Ca$_2$PtIn in Fm$\bar{3}$m | r2SCAN | volume per atom: 24 A^3/atom